Within r2SCAN+rVV10, harmonic, orthorhombic ZnBeGe₂N₄ (Pmn2₁, No. 31) (element: Ge) is found to have an RMS displacement of Ge along one axis at 298 K (r2SCAN+rVV10) of 0.052 Å.